Simulation summary

At the PBEsol on HSE06 geometries level, Mg on Hf's site next to a vacancy of O in HfZrO4 in Pc (polar orthorhombic phase, Hf and Zr in alternate (001) planes, charge -1, spin 1/2, on the O site with 2 Hf and 1 Zr at a mean 2.11 Å, about C1 symmetry, nucleus: Mg with 5 O at 2.09 to 2.19 Å, part of the defect, 3.97 Å from the atom with the most spin) (remark: the isotropic part lacks core polarization) shows an A_iso(²⁵Mg) of -12.8 MHz and a ²⁵Mg axial hyperfine parameter b (A∥ = a + 2b) of -0.76 MHz.
According to transition-state theory on HSE06-D3(BJ)//r2SCAN+rVV10 with a ωB97M-V cluster correction, the reaction Ge-H* + Si2Cl6 → Ge-Si(SiCl3)Cl2* + HCl (ligand exchange on a hydrogen-ended surface; SiCl3 = trichlorosilyl) on H-capped Ge(111) surface, one H per top-layer Ge atom (1.25 nm² cell) (remark: not checked against measurements) has a lg(k/s⁻¹), adsorbed state → TS, at 300 °C of -7.5 and a lg(k/s⁻¹), adsorbed state → TS, at 400 °C of -4.5.
According to r²SCAN, Er on Al's site in YAl3N4 in Cm (an ordered alloy, on the 2a site with 4 N neighbours at a mean 1.96 Å) (remark: this charge state isn't settled) has a minimum Er–N interatomic distance in charge state +1 of 2.17 angstrom and an Er off-site displacement, q = +1 of 0.05 angstrom.
At the LC-ωPBE-D3(BJ)/SMD//B3LYP-D4 level, the aqueous oxidation of the Si-H bond in SiH₃-H by H₂O₂ with NH₃ (3 further explicit waters, etchant at 1 mol/L, its parts already together, an alternative to the lowest path found, one-step oxidation) (remark: this method missed its lab check) shows a ΔG‡ at 25 °C (maximum rise in G from the reactants or any prior minimum) of 137.9 kJ mol⁻¹.
At the PBE0-D3(BJ) on r2SCAN+rVV10 geometries level, the reaction Ta-O + HBr → Ta-Br + H-O of one molecule with one Ta-O bond in amorphous Ta2O5 (at one 1.93 Å bond picked as typical, with the attacked Ta bonded to 5 O, and the leaving O to 2 Ta at an angle of 135° to the bond) (remark: the same calculation in r2SCAN+rVV10 missed its lab check on reaction energies; a learned potential made the glass; other bonds change too; the search is unsure in glasses with a metal; the molecule falls apart with next to no barrier; the attacked bond doesn't fully break; includes a lasting rearrangement of the glass) shows a ΔrE relative to the infinitely separated molecule and glass, negative if exoergic of 1.54 eV.
According to LAK on r2SCAN geometries, an O atom (bonded to 3 In; 3.66 Å from the defect) at interstitial H (charge -1; as a hydroxyl; nearest metals Zn at 2.6 Å, In at 2.7 Å, Ga at 3.4 Å, Ga at 3.5 Å and Zn at 3.6 Å) in amorphous InGaZnO4 of low density (5.24 g/cm³) (remark: such values missed their lab check; a learned potential made the glass; metals trap two of the electrons, and in HSE06 such forms are almost never as stable as charge +1; includes a lasting rearrangement of the glass) has a NQCC C_Q for ¹⁷O of 4.08 MHz.
At the r²SCAN level, O at a vacancy of Ir near Ir on Al's site in AlIr in Pm3̄m, No. 221 shows an Ω_rel (supercell size: 216 sites) of -0.3 Å3, a d_min(defect–Al) of 1.96 angstrom and a net atomic charge of the O defect atom from Bader analysis of -1.65 e.
According to PBE0-D3(BJ)//ωB97X-D3(BJ), the gas-phase protolysis Al(C2H5)2(CH3O) + CH3OH → Al(C2H5)(CH3O)2 + C2H6 (remark: the same calculation in ωB97M-V missed its lab check on activation energies) has a H(TS) − H(separated reactants) at 298 K on the singlet (S = 0) surface of -26.1 kJ mol⁻¹.
According to rev-vdW-DF2, an ordered monolayer of the amine C12H27N (R-NH2 → RNH2*, R = dodecyl) on Ni(111) (clean surface) (3.85 molecules per nm², 1 per cell) (remark: this kind of calculation missed its lab check; such tilts were far too large) has a tail tilt angle θ from the surface normal of 52 degrees.
According to HSE06 ΔSCF on r2SCAN+rVV10 geometries, an N atom (in C8H20HfN2; bonded to 2 C and Hf, and to Hf of the surface) of the adsorbed product of the step O-H* + O-Hf(NEt2)3* → (O)2Hf(NEt2)2* + HNEt2 (earlier: Hf(NEt2)4 binds at O-H and loses NEt2 as HNEt2) on hydroxylated (1̄11) face of monoclinic-phase HfO₂ bearing 2.3 terminal and 2.3 bridging OH groups per square nanometer (coverage 0.76 per nm²) (remark: not checked against measurements; the product may have lower forms) has a N 1s XPS chemical shift relative to N bonded to 2 C and Hf in gaseous TDEAH, Hf(NEt2)4 of 0.18 eV.
According to rev-vdW-DF2//r2SCAN+rVV10, OH/H₂O-terminated AlN(0001) (3:1, one ligand on every top Al) after HCl adsorption at 6.0 nm⁻² (1.00 nm² cell) (remark: a rebuilt layer, which a real surface needn't reach; the polar slab has an unscreened field; the starting surface has a lower form) has a vacuum level shift relative to the unmodified surface, referenced to the electrostatic potential deep in the slab of 1.20 eV.
At the ωB97X-D3(BJ) level, the transition state of the gas-phase silylation Ir(hfac)(CO)2 + SiH4 → Ir(SiH3)(CO)2 + Hhfac (singlet path, step 1 of 2; Hhfac: hexafluoroacetylacetone (enol), hfac: hexafluoroacetylacetonate) shows a d(H–O) for the bond formed by the reaction of 2.46 angstrom and a Mayer bond order (MBO) of the H–O bond created during the reaction of 0.00.
According to HSE06, interstitial Ni in α-quartz GeO2 in P3121 (with the pure elements as reservoirs) (remark: a lower state may be missing; a hybrid suits this metal reservoir poorly; not checked against measurements) has a midgap formation energy of -0.16 eV, a thermodynamically stable charge state at EF = E_VBM + Eg/2 of 2 e, a defect formation energy at the valence band maximum (q = +2) of -5.74 eV, a defect formation energy at the valence band maximum (q = +1) of -2.67 eV and a defect formation energy at the valence band maximum (q = 0) of 2.55 eV.
At the harmonic transition-state theory on rev-vdW-DF2 level, the reaction AlH(N(CH3)2)* → Al(N(CH3)2)* + H* on Al/Cu-terminated θ-CuAl2(101) (remark: this method missed its lab check on barriers) shows a log10 of the forward rate constant in s⁻¹ at 200 °C of 6.6, a log10 of the forward rate constant in s⁻¹ at 300 °C of 7.8, a log10 of the forward rate constant in s⁻¹ at 400 °C of 8.6 and a log10(k_rev/s⁻¹) at 300 °C, per site at unit coverages of 7.4.
According to r²SCAN, N on O's site near the interface of amorphous HfO2 on amorphous In2O3 (2.3 Å into the amorphous In2O3 from interface 1) (remark: one site in one model; a metastable level in HSE06; the glass itself may hold the carrier; includes a wider rearrangement of the stack; the same calculation in HSE06 missed its lab check) has an Et − Ev (+3/+2), a-In₂O₃ of 0.67 eV.
At the r²SCAN level, an O atom (bonded to 3 In; 2.92 Å from the defect) at an O vacancy (charge 0; the missing O was bonded to 4 In; nearest metals In at 1.7 Å, In at 2.0 Å, In at 2.3 Å, In at 2.7 Å and In at 3.4 Å) in amorphous In₂O₃ (remark: such values missed their lab check; a learned potential made the glass) shows a NQCC C_Q for ¹⁷O of 4.69 MHz and an asymmetry parameter of the nuclear quadrupole interaction of 0.85.
At the HSE06 level, an O vacancy with added H and OH near the interface of HfO2/SiO2 on Si(001) (0.1 Å into the amorphous SiO2 from interface 1, the upper (001) face of Si against SiO2) (remark: one site in one model) shows a net magnetic moment (spin only) in charge state 0 of 0.00 μB.
According to rev-vdW-DF2, the band of the Hf-Cl stretch of Cl bonded to Hf and La (one mode per cell) at the reacting site after the step HfCl4 → HfCl3* + Cl* on bare hexagonal La2O3(0001) (1.2 nm² cell) (remark: not checked against measurements; other bonds also changed, which the equation doesn't show; the product may have lower forms) has an IR intensity per cell with the field normal to the surface of 0.5 km/mol.
At the RPBE ΔSCF on r2SCAN+rVV10 geometries level, a surface Ru atom (bonded to 9 Ru, and to O and Ru of the adsorbate; level with the adsorbate-free surface's top heavy atom) beside intact adsorbed Ru(acac)3 on bare Ru(0001) (coverage 0.63 per nm²) (remark: its lab check passed, but had no case like this; partly dissociated, with a bond stretched by over 18%) shows a Ru 3d5/2 core-level binding energy relative to EF (calibrated against one experimental peak) of 279.92 eV and a Ru 3d5/2 relative binding energy (substrate line set to zero) of -0.08 eV.
At the LAK on r2SCAN geometries level, an O atom (bonded to 1 In, 1 Ga and 1 Zn at 1.85 to 2.21 Å) in amorphous 2:1:1 indium-gallium-zinc oxide (defect-free, quenched sample 8) (remark: such values missed their lab check; a learned potential made the glass) shows a NQCC C_Q for ¹⁷O of 2.23 MHz.
According to harmonic transition-state theory on optB88-vdW//rev-vdW-DF2, the reaction SiH₃CH₃* → CH₃* + SiH₃* on Si-terminated TaSi₂(101̄2) whose surface already holds 3.9 N(CH₃)₂ per nm² (1.53 nm² cell) (remark: the same calculation in rev-vdW-DF2 missed its lab check on clean surfaces' barriers; an adsorbed state may be short-lived; the layer rearranges into a higher form than its reference, and a lower one may exist; only an estimate, as no saddle converged) has a log10 of the forward rate constant in s⁻¹ at 200 °C of -17.0, a log10 of the forward rate constant in s⁻¹ at 300 °C of -12.3 and a log10 of the forward rate constant in s⁻¹ at 400 °C of -8.9.
At the r²SCAN level, the (Hᵢ + V_Al) complex in rhombohedral AlLaO₃ (charge -2, C1 symmetry, atom: the defect's H, with 1 O and 4 La as neighbours) (remark: the structure changed as it relaxed) shows an on-site force constant along the stiffest axis (all other atoms fixed) of 42.5 eV/Å², a middle eigenvalue of the on-site force-constant matrix with all other atoms held fixed of 1.78 eV/Å², an on-site IFC (softest axis, other atoms fixed) of 1.69 eV/Å² and a H − D isotopic difference in harmonic zero-point vibrational energy (ZPVE) of 84 meV.
According to PBEsol on r2SCAN geometries, the Cu_N defect in N₃Ta₄ in I4/mmm, No. 139 (vacancy-ordered rock-salt structure, the lowest of the inequivalent sites) (remark: not checked against measurements) has a Cu impurity formation energy, referenced to bulk Cu and N₂ of 5.90 eV.
At the PBEsol level, In2 adsorbed on single-layer 1T-HfS₂ (lowest form found, unreacted with the surface) (remark: the same calculation in r2SCAN+rVV10 missed its lab check) shows a binding energy per atom relative to isolated adatoms (positive = bound) of -0.09 eV, an adatom detachment energy (one atom, final state an isolated adatom) of -0.18 eV and an Eb/n relative to isolated gas-phase atoms (positive = bound) of 2.42 eV.